First-principles data

With r2SCAN, we obtain for YPdAl4Ge2 (space group R-3m) a critical temperature Tc (Coulomb pseudopotential μ* = 0.10) of 0.00 K and a critical temperature Tc (Coulomb pseudopotential μ* = 0.16) of 0.00 K. Calculations on La₆Mg₂₃As (space group Fm3̄m) with r2SCAN yield a critical temperature Tc (Coulomb pseudopotential μ* = 0.10) of 0.81 K and a critical temperature Tc (Coulomb pseudopotential μ* = 0.16) of 0.16 K. With PBEsol with spin–orbit coupling, we obtain for ThRh (space group Cmcm) a critical temperature Tc (Coulomb pseudopotential μ* = 0.10) of 0.20 K and a critical temperature Tc (Coulomb pseudopotential μ* = 0.16) of 0.00 K. Calculations on LaNiZnSn₂ (space group P4/nmm) with r2SCAN yield a critical temperature Tc (Coulomb pseudopotential μ* = 0.10) of 0.00 K and a critical temperature Tc (Coulomb pseudopotential μ* = 0.16) of 0.00 K. With PBEsol, we obtain for ZrTi₄N₆ (space group Cmcm) a critical temperature Tc (Coulomb pseudopotential μ* = 0.10) of 17 K and a critical temperature Tc (Coulomb pseudopotential μ* = 0.16) of 9.7 K. Calculations on Ga2Ti5N3 (space group R-3m) with r2SCAN yield a critical temperature Tc (Coulomb pseudopotential μ* = 0.10) of 6.1 K and a critical temperature Tc (Coulomb pseudopotential μ* = 0.16) of 2.2 K. Calculations on Sc₄Sb₃Se (space group Cmmm) with PBEsol with spin–orbit coupling yield a critical temperature Tc (Coulomb pseudopotential μ* = 0.10) of 0.00 K and a critical temperature Tc (Coulomb pseudopotential μ* = 0.16) of 0.00 K. Calculations on Zr4CO (space group Pnc2) with r2SCAN yield a critical temperature Tc (Coulomb pseudopotential μ* = 0.10) of 6.1 K and a critical temperature Tc (Coulomb pseudopotential μ* = 0.16) of 2.9 K. Calculations on Mg₂TiRh₅B₂ (space group P4/mbm) with r2SCAN yield a critical temperature Tc (Coulomb pseudopotential μ* = 0.10) of 0.00 K and a critical temperature Tc (Coulomb pseudopotential μ* = 0.16) of 0.00 K. With r2SCAN, we obtain for Sc₄GeSe₃ (space group I4/mmm) a critical temperature Tc (Coulomb pseudopotential μ* = 0.10) of 0.11 K and a critical temperature Tc (Coulomb pseudopotential μ* = 0.16) of 0.00 K. With r2SCAN, we obtain for HfPtAl (space group P6̄2m) a critical temperature Tc (Coulomb pseudopotential μ* = 0.10) of 5.0 K and a critical temperature Tc (Coulomb pseudopotential μ* = 0.16) of 2.7 K. With r2SCAN, we obtain for Sc₅Ge₃S (space group P6₃/mcm) a critical temperature Tc (Coulomb pseudopotential μ* = 0.10) of 0.00 K and a critical temperature Tc (Coulomb pseudopotential μ* = 0.16) of 0.00 K.